Simulation summary

In₄Sn₃O₁₂ [P1, No. 1] by r2SCAN => E_hull 39 meV per atom, cohesive energy 4.63 eV per atom, ρ_calc 7.24 g/cm³, heat of formation with spin-orbit effects included -1.815 eV per atom [measured: In4Sn3O12 (rhombohedral, R-3): density = 7.303 g/cm³ (calculated from X-ray cell)]